Calculated properties

Q: What does DFT (r2SCAN) give for rhombohedral lithium titanium phosphate?
A: The pressure derivative of the band gap is 25.6 meV/GPa, the calculated band gap volume deformation potential is -2.43 eV, the calculated hydrostatic deformation potential of the lowest direct gap (dE/d ln V) is -2.33 eV and the bulk modulus is 95.1 GPa.